r²SCAN+rVV10 gives C24H22Cu2I2N4 [P-1] an elastic stiffness constant C11 of 21.2 GPa, an elastic stiffness constant C12 of 7.8 GPa, an elastic stiffness constant C13 of 7.5 GPa, an elastic stiffness constant C22 of 25.1 GPa, an elastic stiffness constant C23 of 10.5 GPa and an elastic stiffness constant C33 of 40.6 GPa.

r²SCAN+rVV10 predicts that C32H28N4NiO8 [P-1] has an elastic stiffness constant C44 of 10.0 GPa, an elastic stiffness constant C55 of 4.9 GPa, an elastic stiffness constant C66 of 20.7 GPa, an elastic stiffness constant C14 of -5.4 GPa, an elastic stiffness constant C15 of -1.1 GPa and an elastic stiffness constant C16 of 2.4 GPa.